Simulation summary

crystal; symmetry; case; theory; remark; result
WGa₈; I4/mmm, no. 139; -; GGA-PBEsol; doubtful: the cell is unstable against strain in DFT; "stiffness matrix element C11 49.12 GPa; stiffness matrix element C12 127.5 GPa; stiffness matrix element C13 67.97 GPa; stiffness matrix element C33 139.3 GPa; stiffness matrix element C44 -71.51 GPa"
AgInSn; F4̄3m, no. 216; -; PET-OMat-S (machine-learned potential); -; "stiffness matrix element C11 32.98 GPa; stiffness matrix element C12 40.73 GPa; stiffness matrix element C44 -13.32 GPa"
CaZnSe₂; I4̄2d, no. 122; -; MACE-MPA-0 (machine-learned potential); doubtful: it relaxed to a cell whose proportions differ from the given one's by over 8%; "stiffness matrix element C11 90.06 GPa; stiffness matrix element C12 41.07 GPa; stiffness matrix element C13 32.32 GPa; stiffness matrix element C33 22.68 GPa; stiffness matrix element C44 14.07 GPa"
ZrMnIrSn; F-43m; on the lattice of TiMnIrSn; r²SCAN; -; "stiffness matrix element C11 85.81 GPa; stiffness matrix element C12 426.1 GPa; stiffness matrix element C44 138.2 GPa"
lithium aluminum disulfide (LiAlS₂); R3̄m, no. 166; -; PBEsol+U; doubtful: the cell is unstable against strain in DFT; "stiffness matrix element C11 112.4 GPa; stiffness matrix element C12 30.30 GPa; stiffness matrix element C13 19.69 GPa; stiffness matrix element C33 186.9 GPa; stiffness matrix element C44 -17.43 GPa"
HfZr₃Co₄Pt₄In₄; P4̄3m, no. 215; -; MACE-MPA-0 (machine-learned potential); -; "stiffness matrix element C11 150.7 GPa; stiffness matrix element C12 158.1 GPa; stiffness matrix element C44 74.01 GPa"
Ba₂Cu₄Zn₃Ga; P4̄m2, no. 115; -; SevenNet-0 (machine-learned potential); -; "stiffness matrix element C11 62.77 GPa; stiffness matrix element C12 26.83 GPa; stiffness matrix element C13 36.86 GPa; stiffness matrix element C33 50.23 GPa; stiffness matrix element C44 -43.79 GPa"
TaV3O8; R-3; -; MACE-MPA-0 (machine-learned potential); doubtful: it relaxed to a cell whose proportions differ from the given one's by over 8%; "stiffness matrix element C11 278.4 GPa; stiffness matrix element C12 245.2 GPa; stiffness matrix element C13 225.0 GPa; stiffness matrix element C33 334.6 GPa; stiffness matrix element C44 72.71 GPa"
Co₅Al; P4/mmm, no. 123; -; GGA-PBEsol; doubtful: the cell is unstable against strain in DFT; "stiffness matrix element C11 205.9 GPa; stiffness matrix element C12 239.3 GPa; stiffness matrix element C13 186.0 GPa; stiffness matrix element C33 259.1 GPa; stiffness matrix element C44 155.3 GPa"
Y₂TaNbSn₂; P4̄m2, no. 115; -; GGA-PBEsol; doubtful: the cell is unstable against strain in DFT; "stiffness matrix element C11 100.7 GPa; stiffness matrix element C12 130.0 GPa; stiffness matrix element C13 67.28 GPa; stiffness matrix element C33 181.2 GPa; stiffness matrix element C44 50.44 GPa"
YSn₂; I4₁/amd, no. 141; -; r²SCAN; doubtful: the cell is unstable against strain in DFT; "stiffness matrix element C11 94.35 GPa; stiffness matrix element C12 43.98 GPa; stiffness matrix element C13 35.30 GPa; stiffness matrix element C33 103.0 GPa; stiffness matrix element C44 -7.67 GPa"
NbVN; P4/nmm; -; HSE; doubtful; stiffness matrix element C11 502.6 GPa
Ru₅Rh₃; Im3̄m, no. 229; -; GGA-PBEsol; doubtful: the cell is unstable against strain in DFT; "stiffness matrix element C11 46.03 GPa; stiffness matrix element C12 411.4 GPa; stiffness matrix element C44 181.7 GPa"
MnPt₂Sn; Fm3̄m, no. 225; -; PET-OMat-S (machine-learned potential); doubtful: the cell is unstable against strain in DFT; "stiffness matrix element C11 111.8 GPa; stiffness matrix element C12 162.5 GPa; stiffness matrix element C44 52.22 GPa"
SbGa₃P₄; P3m1, no. 156; -; PET-MAD-S 1.6 (machine-learned potential); -; "stiffness matrix element C11 125.7 GPa; stiffness matrix element C12 42.32 GPa; stiffness matrix element C13 26.60 GPa; stiffness matrix element C33 117.5 GPa; stiffness matrix element C44 -38.97 GPa"
NiAuSb4; P4/mmm; -; PET-OMat-S (machine-learned potential); -; "stiffness matrix element C11 75.56 GPa; stiffness matrix element C12 79.17 GPa; stiffness matrix element C13 63.07 GPa; stiffness matrix element C33 97.12 GPa; stiffness matrix element C44 -4.89 GPa"
krypton (Kr); Fm3̄m, no. 225; -; PET-MAD-S 1.6+D3(BJ) (machine-learned potential); -; "stiffness matrix element C11 1.28 GPa; stiffness matrix element C12 2.10 GPa; stiffness matrix element C44 1.58 GPa"
In₃BSb₄; P4/mmm, no. 123; -; PET-MAD-S 1.6 (machine-learned potential); -; "stiffness matrix element C11 77.38 GPa; stiffness matrix element C12 38.04 GPa; stiffness matrix element C13 20.57 GPa; stiffness matrix element C33 79.02 GPa; stiffness matrix element C44 -17.46 GPa"
CoAl₂; I4/mmm, no. 139; -; HISS; doubtful: differences from other cells or methods may come from unequal k-meshes, smearings or other settings; "stiffness matrix element C11 56.99 GPa; stiffness matrix element C12 331.4 GPa; stiffness matrix element C13 126.0 GPa; stiffness matrix element C33 239.2 GPa; stiffness matrix element C44 169.3 GPa"
CS2; P42/mnm; -; vdW-DF2; -; "stiffness matrix element C11 7.37 GPa; stiffness matrix element C12 7.40 GPa; stiffness matrix element C13 8.58 GPa; stiffness matrix element C33 12.10 GPa; stiffness matrix element C44 3.40 GPa"
CsBrF₂; R3̄m, no. 166; -; PET-MAD-S 1.6 (machine-learned potential); -; "stiffness matrix element C11 23.05 GPa; stiffness matrix element C12 15.60 GPa; stiffness matrix element C13 13.30 GPa; stiffness matrix element C33 10.33 GPa; stiffness matrix element C44 -2.58 GPa"
FePt₃Cu₂; P4/mmm, no. 123; -; HSE; doubtful: the cell is unstable against strain in DFT; "stiffness matrix element C11 198.7 GPa; stiffness matrix element C12 220.6 GPa; stiffness matrix element C13 176.5 GPa; stiffness matrix element C33 262.8 GPa; stiffness matrix element C44 103.8 GPa"
Co₂Pb₃; P3̄m1, no. 164; -; EAM (force field); doubtful: it relaxed to a cell whose proportions differ from the given one's by over 8%; "stiffness matrix element C11 78.65 GPa; stiffness matrix element C12 78.62 GPa; stiffness matrix element C13 48.60 GPa; stiffness matrix element C33 83.25 GPa; stiffness matrix element C44 18.34 GPa"
NiAgAu₂In₂; P3m1, no. 156; -; PET-OMat-S (machine-learned potential); -; "stiffness matrix element C11 101.8 GPa; stiffness matrix element C12 111.3 GPa; stiffness matrix element C13 59.51 GPa; stiffness matrix element C33 84.73 GPa; stiffness matrix element C44 5.29 GPa"
VNb₂Si₂C₅; P3m1, no. 156; -; PET-OMat-S (machine-learned potential); -; "stiffness matrix element C11 298.9 GPa; stiffness matrix element C12 127.9 GPa; stiffness matrix element C13 129.3 GPa; stiffness matrix element C33 308.2 GPa; stiffness matrix element C44 -41.50 GPa"
Ni₃CuInBi; P3m1, no. 156; -; PET-OMat-S (machine-learned potential); -; "stiffness matrix element C11 136.6 GPa; stiffness matrix element C12 121.2 GPa; stiffness matrix element C13 86.86 GPa; stiffness matrix element C33 155.5 GPa; stiffness matrix element C44 -3.52 GPa"
LaY₂O₄I; P4/mmm, no. 123; in the unit cell of LaBi₂O₄I; MACE-MPA-0 (machine-learned potential); -; "stiffness matrix element C11 154.1 GPa; stiffness matrix element C12 45.45 GPa; stiffness matrix element C13 6.69 GPa; stiffness matrix element C33 53.47 GPa; stiffness matrix element C44 -13.31 GPa"
magnesium metal (Mg); I4/mmm, no. 139; -; PET-OMat-S (machine-learned potential); -; "stiffness matrix element C11 29.23 GPa; stiffness matrix element C12 36.25 GPa; stiffness matrix element C13 33.87 GPa; stiffness matrix element C33 44.29 GPa; stiffness matrix element C44 31.43 GPa"
Ni₄Cu₅Sn₃; P3m1, no. 156; -; MACE-MPA-0 (machine-learned potential); -; "stiffness matrix element C11 203.2 GPa; stiffness matrix element C12 108.8 GPa; stiffness matrix element C13 78.65 GPa; stiffness matrix element C33 235.4 GPa; stiffness matrix element C44 19.47 GPa"
ordered Mo₂.₅W₀.₅Ru₂; P4/mmm, no. 123; -; GGA-PBEsol; doubtful: the cell is unstable against strain in DFT; "stiffness matrix element C11 237.9 GPa; stiffness matrix element C12 411.2 GPa; stiffness matrix element C13 221.2 GPa; stiffness matrix element C33 392.6 GPa; stiffness matrix element C44 108.4 GPa"
Sc₃Au₄; I4/mmm, no. 139; in the unit cell of Sc₃Cu₄; r²SCAN; doubtful: the result may have an error that comes from the set-up or the analysis; "stiffness matrix element C11 210.7 GPa; stiffness matrix element C12 165.3 GPa; stiffness matrix element C13 129.9 GPa"
potassium hexabromopalladate(IV) (K₂PdBr₆); R3̄, no. 148; -; PET-OMat-S+D3(BJ) (machine-learned potential); doubtful: the cell is unstable against strain in DFT; "stiffness matrix element C11 18.89 GPa; stiffness matrix element C12 20.45 GPa; stiffness matrix element C13 13.06 GPa; stiffness matrix element C33 28.44 GPa; stiffness matrix element C44 3.89 GPa"